First-principles data

amorphous InGaZnO₄ quenched at 3 K/ps, Ga atom (bonded to 5 O; 3.55 Å from the defect) at interstitial H (charge -1; as a hydroxyl; nearest metals Zn at 2.3 Å, Zn at 2.6 Å, Zn at 2.6 Å, In at 2.7 Å and Zn at 2.9 Å) by LAK on r2SCAN geometries (remark: such values missed their lab check; a learned potential made the glass; metals trap two of the electrons, and in HSE06 such forms are almost never as stable as charge +1; includes a lasting rearrangement of the glass) => quadrupole coupling C_Q of ⁷¹Ga -12.7 MHz
amorphous indium gallium zinc oxide with an atomic ratio of In:Ga:Zn = 1:4:1, Ga atom (bonded to 4 O at 1.80 to 1.86 Å), defect-free, quenched sample 1 by HSE06 on r2SCAN geometries (remark: such values missed their lab check; a learned potential made the glass) => quadrupole coupling C_Q of ⁷¹Ga 12.1 MHz
non-crystalline Ga₂O₃, Ga atom (bonded to 5 O; 3.71 Å from the defect) at interstitial H (charge -1; as H on metal; nearest metals Ga at 1.6 Å, Ga at 2.8 Å, Ga at 2.9 Å, Ga at 3.0 Å and Ga at 3.2 Å) by HSE06 on r2SCAN geometries (remark: such values missed their lab check; a learned potential made the glass; usually not the lowest form at this charge; the sign means little, as η is near 1) => quadrupole coupling C_Q of ⁷¹Ga 20.2 MHz